DFT results

With r2SCAN, we obtain for Al4AuAg5Si4O18 in I4_1/amd a formation energy per atom of -2.04 eV per atom.